According to HSE06+D3(BJ), HfPt4Te10 (space group #12) (pressure: 3 GPa) has a density of electronic states g(E) within roughly 0.4 eV on either side of the Fermi level of 0.259 states/eV per atom.

According to DFT (PBEsol), Co2Mn3Ni2Pt (space group #42) (-1.2% (001) biaxial strain) (remark: doubtful) has a density of electronic states g(E) within roughly 0.4 eV on either side of the Fermi level of 1.160 states/eV per atom, a maximum spin magnetic moment on a single atom of 2.755 μ_B, a strain energy per atom of 3.754 meV/atom and an avg. in-plane stress (+ = tension) of -4.537 GPa.

At the DFT (r2SCAN) level, Co2Mo (space group #141) (remark: doubtful: a missing or small moment may come from starting with too little spin, or none) shows a density of electronic states g(E) within roughly 0.4 eV on either side of the Fermi level of 1.122 states/eV per atom.

According to DFT (PBEsol), C9Si2Sn (space group #115) (+3.6% uniaxial deformation along [110]) has a density of electronic states g(E) within roughly 0.4 eV on either side of the Fermi level of 0.063 states/eV per atom, a strain energy per atom of 12.28 meV/atom and a uniaxial stress (tension positive) of 13.38 GPa.

At the WC level, theta-MnN (space group #139) shows a density of electronic states g(E) within roughly 0.4 eV on either side of the Fermi level of 0.451 states/eV per atom and a maximum spin magnetic moment on a single atom of 3.104 μ_B. In experiments on MnN (θ, tetragonally distorted rocksalt, I4/mmm), the ordered moment is 3.3 μB (for Mn, 298 K, neutron powder diffraction).

At the DFT (PBEsol) level, As2FePdSr (space group #22) (+0.8% uniaxial deformation along [001]) shows a density of electronic states g(E) within roughly 0.4 eV on either side of the Fermi level of 0.581 states/eV per atom, a maximum spin magnetic moment on a single atom of 2.263 μ_B, a strain energy per atom of 0.015 meV/atom and a uniaxial stress (tension positive) of 0.192 GPa.

According to rev-vdW-DF2, W3TiS6Te2 (space group Imm2) has a density of electronic states g(E) within roughly 0.4 eV on either side of the Fermi level of 0.381 states/eV per atom.

According to DFT (PBEsol), AgSn2InTe4 (space group P2/m) has a density of electronic states g(E) within roughly 0.4 eV on either side of the Fermi level of 0.370 states/eV per atom.